Crystal, Symmetry, Theory, Remark, Result
monoclinic Ca2InTaO6, C2/m, r²SCAN, -, "number of 2p electrons per oxygen atom in filled states 5.1; oxygen 2p band centre (filled states only, valence band top at zero) -1.76 eV"
Zr4Ni, C2/m, r²SCAN, -, maximum ρλ over the transport axes 21.0 ×10⁻¹⁶ Ω m²
tetragonal MgMnTe2, P-4m2, r²SCAN+rVV10, -, electron effective mass m* 1.70 m0
tetragonal SrCuZnGa2, I-4m2, r²SCAN, -, CIE L* 79; color coordinate a* 0.00; color parameter b* 8; colour coordinate C* (CIELAB) 8
tetragonal Ba5Tm8Zn4O21, I4/m, r²SCAN, -, average Ba Bader charge 1.53 e; average Tm Bader charge 2.16 e; average Zn Bader charge 1.24 e; average O Bader charge -1.42 e
LiWP2O7, P21, r²SCAN+U, -, convex hull distance ΔE_hull 6 meV per atom; D_calc 4.35 g/cm3
orthorhombic La2Pd3Ag, Pnma, r²SCAN, -, ωp 2.36 eV; rms electron group velocity at EF 2.92 ×10⁵ m/s; λ × ρ0 28.4 ×10⁻¹⁶ Ω m²; lowest plasma frequency ωp 1.85 eV; maximum plasma frequency 2.73 eV; resistivity × MFP along the best axis 24.3 ×10⁻¹⁶ Ω m²
monoclinic Cs6Au2IBr3, C2/m, r²SCAN+rVV10, -, "number of 5p electrons per cesium atom in filled states 6.0; cesium 5p band centre (filled states only, valence band top at zero) -7.32 eV; number of 5d electrons per gold atom in filled states 10; gold 5d band centre (filled states only, valence band top at zero) -1.01 eV; number of 5p electrons per iodine atom in filled states 5.7; iodine 5p band centre (filled states only, valence band top at zero) -0.84 eV"
trigonal CaYIn, P3m1, r²SCAN, -, "ε″ (interband, 0.5 eV) 30; ε″ (interband, 0.75 eV) 39; ε″ (interband, 1 eV) 42; ε″ (interband, 1.25 eV) 25; ε″ (interband, 1.5 eV) 24; ε″ (interband, 2 eV) 13"
triclinic CaNbF6, P-1, r²SCAN, -, on-site magnetic moment m_Nb 0.49 Bohr magnetons
DyPdSb, P63mc, r²SCAN, "metallic, and in good metals electrons carry most of the heat", ratio of bulk to shear moduli (K/G) 2.09; longitudinal sound velocity 4.00 km/s; transverse elastic wave velocity vt 2.16 km/s; average sound velocity 2.41 km/s; Debye temp. 255 K; minimum lattice thermal conductivity 0.58 W m-1 K-1
6H-Ba3LuRu2O9, -, r²SCAN, -, convex hull distance ΔE_hull 0.0 meV per atom; cohesion energy 5.77 eV atom⁻¹; D_calc 7.22 g/cm3
Ca4Al5Ge6, Cmc21, r²SCAN, -, DOS at EF 0.20 per eV per atom
monoclinic Ba4RhAsBr2, P2/m, r²SCAN+rVV10, -, electron effective mass at 3° from [101] 0.35 m0; effective electron mass in the b direction 0.47 m0; electron effective mass along [10−1] 12 m0
ScPdP, P21/m, r²SCAN, -, formation enthalpy -1.33 eV atom⁻¹
ZnIn2SeS3, P1, r²SCAN+rVV10, -, electron DOS mass mde 0.20 m0; 300 K effective density of conduction-band states NC 2.2e+18 per cm³; splitting between the lowest and second-lowest conduction bands 1.42 eV; hole effective mass 0.67 m0; valence-band density-of-states effective mass 1.1 m0; effective density of states at the valence band edge at 300 K 2.9e+19 per cm³
rhombohedral Co2AgSn4, R-3m, r²SCAN, -, G 42.9 GPa; tensile modulus 112 GPa; transverse contraction ratio 0.31; D_calc 8.50 g/cm3; bulk modulus B 96.1 GPa; elastic anisotropy index Aᵁ 0.24
rhombohedral NaNi(NO3)2, R-3, r²SCAN+U, -, formation enthalpy -0.74 eV atom⁻¹
monoclinic Ta2Nb3W2, C2/m, r²SCAN, -, distance between nearest tungsten atoms 2.75 Å; minimum Nb–W interatomic distance 2.79 Å; minimum Ta–W interatomic distance 2.79 Å
orthorhombic LaMgAl, Imma, r²SCAN, -, elastic stiffness constant C11 103 GPa; elastic stiffness constant C12 24.4 GPa; elastic stiffness constant C13 29.0 GPa; elastic stiffness constant C22 101 GPa; elastic stiffness constant C23 28.2 GPa; elastic stiffness constant C33 104 GPa
tetragonal V2CrNi9, P4/mmm, r²SCAN, -, G 106 GPa; tensile modulus 274 GPa; transverse contraction ratio 0.29; D_calc 8.59 g/cm3; bulk modulus B 219 GPa; elastic anisotropy index Aᵁ 0.67
tetragonal Ca2Au3GaGe4, P-4m2, r²SCAN, -, minimum Au–Ge interatomic distance 2.48 Å; minimum Ga–Ge interatomic distance 2.63 Å; minimum Ca–Ge interatomic distance 3.25 Å
CaTiO3, R-3c, r²SCAN, -, average Ca Bader charge 1.61 e; average Ti Bader charge 2.35 e; average O Bader charge -1.32 e
trigonal K3MgPu2O9, P-3m1, r²SCAN, -, magnetic polarization J 0.055 T
tetragonal Sr2MgGeN, P4/mmm, r²SCAN, -, unscreened Drude plasma frequency ħω_p 2.77 eV; minimum unscreened plasma energy over polarizations 1.61 eV; lowest plasmon frequency 9.99 eV; opaque-surface solar absorptance α_sol 61 %; visible transmittance T_vis at a film thickness of 10 nm 43 %; spectral width of the hyperbolic regime 0.55 eV
monoclinic Cu2CoF9, C2/m, HSE06, -, max abs(m) in Co atomic spheres 3.15 Bohr magnetons; max abs(m) in Cu atomic spheres 1.28 Bohr magnetons
monoclinic Ba2Ca2Ni3C5, C2/m, r²SCAN, -, distance between nearest carbon atoms 1.29 Å; minimum Ni–C interatomic distance 1.80 Å; minimum Ca–C interatomic distance 2.58 Å; minimum Ba–C interatomic distance 2.88 Å
orthorhombic HfWO4, Cmmm, HSE06, -, max abs(m) in W atomic spheres 0.90 Bohr magnetons
orthorhombic Ba5Mg2Sb5F, Cmcm, r²SCAN+rVV10, -, electronic density of states N(EF) with SO coupling 0.02 per eV per atom
trigonal MnAm6Ge2S14, P3, r²SCAN, -, minimum Ge–S interatomic distance 2.18 Å; minimum Mn–S interatomic distance 2.47 Å; minimum Am–S interatomic distance 2.76 Å
monoclinic MnTiVSe4, Cm, r²SCAN shifted to the HSE06 gap, -, theoretical blueshift of the absorption onset from the bandgap 0.16 eV; optical absorption edge at 10 μm⁻¹ (direct transitions only) 1.08 eV; α at 589 nm (direct transitions only) 39 per μm; limiting efficiency of a 0.5-micrometre-thick solar cell based on the direct absorption spectrum 25.0 %
orthorhombic Sc6Ni2Ru, Immm, r²SCAN, -, number of 3d electrons per scandium atom in filled states 1.9; occupied Sc 3d band centre relative to EF -1.52 eV; number of 3d electrons per nickel atom in filled states 8.9; occupied Ni 3d band centre relative to EF -2.28 eV; number of 4d electrons per ruthenium atom in filled states 7.6; occupied Ru 4d band centre relative to EF -1.97 eV